compound	symmetry	functional	remark	highest zone-center phonon frequency [cm⁻¹]
CdMgTe2	Pmm2	r²SCAN	without LO-TO splitting	280